Calculated properties

A (0001)-oriented film of Au2Pt3 (~12 Å slab cut parallel to {111} of the cubic parent structure, with Pd occupying the outermost Pt sites) was studied in DFT (LDA), where its density of states within about 0.2 eV of the Fermi level equals 1.042 states/eV per atom.

The point defect N_O (3-fold site) in MnNa2TeO6 (R3) (site fraction 1/24) was studied in DFT (r2SCAN) (remark: doubtful), where its substitution energy equals 4.37 eV.

Tl3VSe4 (I-43m) was studied in DFT (PBEsol), where its theoretical widest gap near the Fermi level equals 1.508 eV and its theoretical gap between filled and empty levels equals 1.508 eV.

Within DFT (r2SCAN), Ti2La4N4Te3S (Amm2) is found to have a hole mass (harmonic mean over directions) of 0.517 m_e and an energy of mixing from La2TiN2S2 and La2TiN2Te2 in the I4/mmm structure of 14.66 meV/atom.

Within DFT (LDA), the neutral point defect v_Cu (next to 4 In and 8 Ni) in In4Cu3Ni5 (P2/m) (24-atom cell, μ_i = μ_i(pure element)) (remark: doubtful: it includes the strain energy of another functional's geometry) is found to have a formation energy of 1.41 eV.

Within SevenNet-0 (machine-learned potential), FeTlBr3(010) (Pnma) (film 7.6 angstroms in thickness) is found to have a surface energy of -0.10 J/m2.

The (100) surface of NaZnAsO4 (I-4) (10.2 Å film) was studied in DFT (r2SCAN), where its mean distance to the nearest neighbour equals 1.809 Å, its distance between the film's outermost nuclei equals 9.445 Å and its shortest distance between two atoms equals 1.647 Å.

Within HISS, Pt2YSrP2(11-20) (P-3m1) (film 8.2 angstroms in thickness) is found to have a density of states within about 0.2 eV of the Fermi level of 0.285 states/eV per atom.